First-principles data

| Formula | Space group | System | Theory | Result |
|---|---|---|---|---|
| MnPb2 | I4/mcm | on the lattice of MnSn2 | r2SCAN+SOC | N(E) within ~0.4 eV of EF 0.615 states/eV per atom; highest spin magnetic moment among all atomic sites 3.755 μ_B; largest single-atom μ_orb (magnitude) 0.052 μ_B |
| Ir2Zr2Ca | Fmmm, orthorhombic | - | DFT-r2SCAN | N(E) within ~0.4 eV of EF 0.634 states/eV per atom; highest zone-center phonon frequency of the computed cell 269.9 cm^-1 |
| Pt4S2Se5Te | P3m1 | +0.5% biaxial strain in the (0001) plane | sX-LDA | N(E) within ~0.4 eV of EF 0.236 states/eV per atom |
| InSc2YN | P4/mmm, tetragonal | - | DFT (LDA) | N(E) within ~0.4 eV of EF 0.448 states/eV per atom |
| HfMo4Se10 | P-3m1 | - | r2SCAN+rVV10 | N(E) within ~0.4 eV of EF 0.538 states/eV per atom |
| vanadium disulfide | Pa-3, cubic | in the MnS2 lattice | DFT-PBEsol | N(E) within ~0.4 eV of EF 0.922 states/eV per atom; spin polarization near EF 40.82 %; highest spin magnetic moment among all atomic sites 1.165 μ_B |
| Cu2SrBa3O4Se2 | I4mm, tetragonal | - | DFT-r2SCAN | N(E) within ~0.4 eV of EF 0.354 states/eV per atom; highest zone-center phonon frequency of the computed cell 450.9 cm^-1; mixing enthalpy with respect to P4/mmm Ba2CuO2Se and P4/mmm Sr2CuO2Se 5.718 meV per atom |
| zirconium dialuminide | P6/mmm, hexagonal | - | mBEEF | N(E) within ~0.4 eV of EF 0.428 states/eV per atom |
| In4AgAu | P4/mmm, tetragonal | - | TM | N(E) within ~0.4 eV of EF 0.343 states/eV per atom |
| Mo2IrAl9 | P312 | - | r2SCAN+SOC | N(E) within ~0.4 eV of EF 0.311 states/eV per atom |
| InPdNb3Hf | P1, triclinic | - | rMS-RPBEl | N(E) within ~0.4 eV of EF 0.787 states/eV per atom |
| PtCrZr2 | Cmmm, orthorhombic | - | BLYP | N(E) within ~0.4 eV of EF 0.831 states/eV per atom; spin polarization near EF -22.04 %; highest spin magnetic moment among all atomic sites 0.613 μ_B |
| AuMg3Zn2 | Amm2 | - | DFT-HSE06 | N(E) within ~0.4 eV of EF 0.213 states/eV per atom |
| BiRh2Mn2Sb | P-4m2, tetragonal | - | DFT-HSE06 | N(E) within ~0.4 eV of EF 0.514 states/eV per atom; spin polarization near EF -3.13 %; highest spin magnetic moment among all atomic sites 4.410 μ_B; mixing enthalpy with respect to F-43m MnRhSb and F-43m MnRhBi 1.686 meV per atom |
| Ru4Nb5Hf3 | I4/mmm, tetragonal | uniaxial [001] strain of -1% | vdW-DF | N(E) within ~0.4 eV of EF 0.838 states/eV per atom |
| Li3CaRu2Ga6 | R3m | - | SOGGA | N(E) within ~0.4 eV of EF 0.417 states/eV per atom; mixing enthalpy with respect to R-3m Ca2RuGa3 and R-3m Li2RuGa3 2.787 meV per atom |
| Al3Pd2Co | P4/mmm, tetragonal | - | r2SCAN+rVV10 | N(E) within ~0.4 eV of EF 0.363 states/eV per atom; spin polarization near EF -1.82 %; highest spin magnetic moment among all atomic sites 0.800 μ_B |
| InZnMg | F-43m, cubic | - | rMS-RPBEl | N(E) within ~0.4 eV of EF 0.349 states/eV per atom |
| CoRh3Si8 | Pm-3m | - | HSEsol | N(E) within ~0.4 eV of EF 0.236 states/eV per atom |
| GaAgZn2Ba | I4mm, tetragonal | - | DFT-PBEsol | N(E) within ~0.4 eV of EF 0.531 states/eV per atom; Voigt–Reuss–Hill shear modulus 13.30 GPa; VRH Young's modulus 36.94 GPa; c11 100.5 GPa; c12 15.72 GPa; c13 48.27 GPa |
| Ti5NbC2N4 | Amm2 | - | DFT-r2SCAN | N(E) within ~0.4 eV of EF 0.425 states/eV per atom |
| AuTa | Pm-3m, cubic | 1/1 superlattice | DFT-r2SCAN | N(E) within ~0.4 eV of EF 1.065 states/eV per atom; ħω_p (directional average) 3.158 eV; direction-averaged ρλ 21.25 10⁻¹⁶ Ω m² |
| LaYBi | Fmmm | - | TM | N(E) within ~0.4 eV of EF 0.938 states/eV per atom |
| Ni4PtPd3Ge2Si2 | I4mm, tetragonal | - | DFT-r2SCAN | N(E) within ~0.4 eV of EF 0.188 states/eV per atom; highest zone-center phonon frequency of the computed cell 426.3 cm^-1; mixing enthalpy with respect to P4mm Pt2Ni2GeSi and P4mm Pd2Ni2GeSi -2.197 meV per atom |